Relaxed structures from a DFT study of the reaction H* + H* → H2(g) (recombinative desorption) at facing atoms of two dimer rows (Ge-H and Sn-H) on H-covered Ge(001)-2×1

They can include metastable forms and reference structures, such as a clean host or a free molecule. Learned potentials proposed many of the starting structures, and made any amorphous part.

A slab (Ge111H48Sn), relaxed in r2SCAN+rVV10 with the first 64 atoms held:
160
Lattice="16.001 0 0 0 16.001 0 0 0 25" pbc="T T F"
H 2 0.829 6
H 6 0.829 6
H 10.001 0.829 6
H 14.001 0.829 6
H 2 3.171 6
H 6 3.171 6
H 10.001 3.171 6
H 14.001 3.171 6
H 2 4.829 6
H 6 4.829 6
H 10.001 4.829 6
H 14.001 4.829 6
H 2 7.171 6
H 6 7.171 6
H 10.001 7.171 6
H 14.001 7.171 6
H 2 8.83 6
H 6 8.83 6
H 10.001 8.83 6
H 14.001 8.83 6
H 2 11.172 6
H 6 11.172 6
H 10.001 11.172 6
H 14.001 11.172 6
H 2 12.83 6
H 6 12.83 6
H 10.001 12.83 6
H 14.001 12.83 6
H 2 15.172 6
H 6 15.172 6
H 10.001 15.172 6
H 14.001 15.172 6
Ge 2 2 7
Ge 6 2 7
Ge 10.001 2 7
Ge 14.001 2 7
Ge 2 6 7
Ge 6 6 7
Ge 10.001 6 7
Ge 14.001 6 7
Ge 2 10.001 7
Ge 6 10.001 7
Ge 10.001 10.001 7
Ge 14.001 10.001 7
Ge 2 14.001 7
Ge 6 14.001 7
Ge 10.001 14.001 7
Ge 14.001 14.001 7
Ge 0 2 8.414
Ge 4 2 8.414
Ge 8.001 2 8.414
Ge 12.001 2 8.414
Ge 0 6 8.414
Ge 4 6 8.414
Ge 8.001 6 8.414
Ge 12.001 6 8.414
Ge 0 10.001 8.414
Ge 4 10.001 8.414
Ge 8.001 10.001 8.414
Ge 12.001 10.001 8.414
Ge 0 14.001 8.414
Ge 4 14.001 8.414
Ge 8.001 14.001 8.414
Ge 12.001 14.001 8.414
Ge 4.032 0 9.821
Ge 7.97 0 9.821
Ge 12.03 0 9.821
Ge 15.966 0 9.819
Ge 4.027 4.001 9.825
Ge 7.972 3.999 9.819
Ge 12.03 3.999 9.82
Ge 15.971 4.001 9.823
Ge 4.032 8 9.825
Ge 7.967 8.001 9.825
Ge 12.034 8 9.823
Ge 15.975 8.001 9.829
Ge 4.027 12 9.825
Ge 7.971 12.003 9.819
Ge 12.03 12.002 9.82
Ge 15.971 12 9.823
Ge 1.996 0 11.14
Ge 10 0 11.149
Ge 10.001 4 11.148
Ge 10.002 8.001 11.148
Ge 10.001 12.002 11.148
Ge 1.997 4.01 11.16
Ge 2.007 8 11.163
Ge 1.997 11.991 11.16
Ge 6.002 0 11.317
Ge 13.998 0 11.318
Ge 6.004 3.994 11.312
Ge 13.998 3.997 11.314
Ge 5.997 8 11.327
Ge 14.002 8 11.323
Ge 6.004 12.007 11.312
Ge 13.998 12.004 11.314
Ge 1.996 1.997 12.506
Ge 9.999 2 12.512
Ge 2.006 6.007 12.539
Ge 10.003 6 12.511
Ge 2.006 9.994 12.539
Ge 10.003 10.001 12.511
Ge 1.996 14.004 12.506
Ge 9.999 14.001 12.512
Ge 6.001 1.997 12.779
Ge 13.998 1.999 12.779
Ge 6.011 5.986 12.775
Ge 13.998 5.993 12.777
Ge 6.011 10.014 12.775
Ge 13.998 10.008 12.777
Ge 6.001 14.004 12.779
Ge 13.998 14.002 12.779
Ge 0.114 1.997 14.066
Ge 3.879 1.977 14.061
Ge 8.117 2 14.072
Ge 11.882 1.999 14.07
Ge 3.911 5.933 14.078
Ge 0.103 5.998 14.08
Ge 8.123 5.998 14.07
Ge 11.884 5.998 14.07
Ge 0.103 10.003 14.08
Ge 8.122 10.004 14.07
Ge 11.884 10.003 14.07
Ge 3.911 10.067 14.078
Ge 0.114 14.004 14.066
Ge 3.879 14.023 14.061
Ge 8.117 14.002 14.072
Ge 11.882 14.001 14.07
Ge 0.747 0 15.331
Ge 3.241 0 15.331
Ge 8.753 0 15.332
Ge 11.248 0 15.332
Ge 0.75 3.992 15.332
Ge 3.246 3.954 15.329
Ge 8.755 3.999 15.333
Ge 11.25 3.999 15.332
Ge 8.753 8.001 15.329
Ge 11.25 8.001 15.329
Ge 0.75 12.008 15.332
Ge 3.246 12.046 15.329
Ge 8.754 12.002 15.333
Ge 11.249 12.002 15.333
Ge 0.606 8.001 15.39
Sn 3.27 8 15.542
H 0.209 -0.001 16.772
H 3.784 0 16.77
H 8.218 -0.001 16.775
H 11.785 0 16.774
H 0.219 3.983 16.776
H 3.784 3.961 16.771
H 8.219 4 16.775
H 11.787 3.999 16.774
H 8.218 8 16.771
H 11.783 8.001 16.772
H 15.921 8.001 16.766
H 0.219 12.017 16.777
H 3.784 12.041 16.77
H 8.217 12 16.775
H 11.786 12.003 16.774
H 3.88 7.999 17.151
